Computed values

Task: estimate the MS-PBEl result for CTe2 in Pa-3 (remark: doubtful: it includes the strain energy of another functional's geometry).
Answer: relative energy vs. the Ibam polymorph 282.8 meV atom⁻¹